According to rev-vdW-DF2, cyclo[CH(SiH)CHCHCHCH]* → cyclo[CH(Si)CHCHCHCH]* + H* on Ni/Si-terminated NiSi(111) (remark: the saddle is mainly another motion than the bond's breaking) has a d_TS(Si-H), breaking bond of 1.57 Å, a magnitude of the TS imaginary frequency with the slab atoms held fixed of 73 cm⁻¹, a net Bader charge of the adsorbate at the transition state of -1.08 e and an E_ZPE(TS) − E_ZPE(IS) of -0.05 eV.

At the rev-vdW-DF2 level, the dissociation of SiH2N(C(CH3)(NCH(CH3)2))(CH(CH3)2)* into SiHN(C(CH3)(NCH(CH3)2))(CH(CH3)2)* and H* on the Si-terminated CoSi2(111) surface shows a d_TS(Si-H), breaking bond of 1.94 Å, a magnitude of the TS imaginary frequency with the slab atoms held fixed of 258 cm⁻¹, a net Bader charge of the adsorbate at the transition state of -0.41 e and an E_ZPE(TS) − E_ZPE(IS) of -0.06 eV.

At the rev-vdW-DF2 level, the reaction SiH4* → SiH3* + H* on Si-terminated tetragonal MoSi2(112) shows a d_TS(Si-H), breaking bond of 1.83 Å, a magnitude of the TS imaginary frequency with the slab atoms held fixed of 117 cm⁻¹, a net Bader charge of the adsorbate at the transition state of -0.35 e and an E_ZPE(TS) − E_ZPE(IS) of -0.04 eV.

At the rev-vdW-DF2 level, the reaction cyclo[CH(SiH)CHCHCHCH]* → cyclo[CH(Si)CHCHCHCH]* + H* on Si-terminated TaSi2(10-12) shows a d_TS(Si-H), breaking bond of 2.03 Å, a magnitude of the TS imaginary frequency with the slab atoms held fixed of 338 cm⁻¹, a net Bader charge of the adsorbate at the transition state of -1.35 e and an E_ZPE(TS) − E_ZPE(IS) of -0.04 eV.

According to rev-vdW-DF2, SiH2F* → SiHF* + H* on Mo(321) has a d_TS(Si-H), breaking bond of 2.02 Å, a magnitude of the TS imaginary frequency with the slab atoms held fixed of 565 cm⁻¹, a net Bader charge of the adsorbate at the transition state of -0.74 e and an E_ZPE(TS) − E_ZPE(IS) of -0.07 eV.

At the rev-vdW-DF2 level, the surface reaction SiHCl2(ads) → SiCl2(ads) + H(ads) on C49-TiSi2(021) with Si termination (lattice parameters a < c < b) shows a d_TS(Si-H), breaking bond of 2.22 Å, a magnitude of the TS imaginary frequency with the slab atoms held fixed of 247 cm⁻¹, a net Bader charge of the adsorbate at the transition state of -0.80 e and an E_ZPE(TS) − E_ZPE(IS) of -0.08 eV.

At the rev-vdW-DF2 level, cyclo[C(CH2CH3)(SiH2)CHCHCHCH]* → cyclo[C(CH2CH3)(SiH)CHCHCHCH]* + H* on the Si-terminated (111) surface of NiSi2 shows a d_TS(Si-H), breaking bond of 1.59 Å, a magnitude of the TS imaginary frequency with the slab atoms held fixed of 147 cm⁻¹, a net Bader charge of the adsorbate at the transition state of -1.00 e and an E_ZPE(TS) − E_ZPE(IS) of -0.07 eV.

According to rev-vdW-DF2, the reaction SiH2OC(CH3)(CHC(CH3)(O))* → SiHOC(CH3)(CHC(CH3)(O))* + H* on Si-terminated IrSi(011) (axes b < a < c) has a d_TS(Si-H), breaking bond of 2.50 Å, a magnitude of the TS imaginary frequency with the slab atoms held fixed of 336 cm⁻¹, a net Bader charge of the adsorbate at the transition state of -0.61 e and an E_ZPE(TS) − E_ZPE(IS) of -0.05 eV.

At the rev-vdW-DF2 level, the reaction Si2H6* → SiH3SiH2* + H* on Si-terminated NbSi2(10-12) (remark: it probably has a faster way to split) shows a d_TS(Si-H), breaking bond of 1.92 Å, a magnitude of the TS imaginary frequency with the slab atoms held fixed of 317 cm⁻¹, a net Bader charge of the adsorbate at the transition state of -0.55 e and an E_ZPE(TS) − E_ZPE(IS) of -0.04 eV.

According to rev-vdW-DF2, the reaction Si3H8* → SiH3SiH2SiH2* + H* on Ru/Si-terminated CsCl-type RuSi(110) (remark: the surface itself rearranges; it probably has a faster way to split) has a d_TS(Si-H), breaking bond of 2.35 Å, a magnitude of the TS imaginary frequency with the slab atoms held fixed of 108 cm⁻¹, a net Bader charge of the adsorbate at the transition state of 0.15 e and an E_ZPE(TS) − E_ZPE(IS) of -0.05 eV.

According to rev-vdW-DF2, H atom transfer from adsorbed SiH2Br to the Si-terminated Mo3Si(110) surface, leaving SiHBr* has a d_TS(Si-H), breaking bond of 2.05 Å, a magnitude of the TS imaginary frequency with the slab atoms held fixed of 441 cm⁻¹, a net Bader charge of the adsorbate at the transition state of -0.40 e and an E_ZPE(TS) − E_ZPE(IS) of -0.07 eV.

According to rev-vdW-DF2, the elementary step SiH3N(CH3)2* → SiH2N(CH3)2* + H* at the Co/Si-terminated (100) surface of CoSi (remark: it probably has a faster way to split) has a d_TS(Si-H), breaking bond of 2.26 Å, a magnitude of the TS imaginary frequency with the slab atoms held fixed of 401 cm⁻¹, a net Bader charge of the adsorbate at the transition state of -0.20 e and an E_ZPE(TS) − E_ZPE(IS) of -0.06 eV.

At the rev-vdW-DF2 level, the elementary step SiHBr2* → SiBr2* + H* on the Si-terminated (210) surface of TiSi (cell with b < c < a) shows a d_TS(Si-H), breaking bond of 1.98 Å, a magnitude of the TS imaginary frequency with the slab atoms held fixed of 722 cm⁻¹, a net Bader charge of the adsorbate at the transition state of -0.73 e and an E_ZPE(TS) − E_ZPE(IS) of -0.08 eV.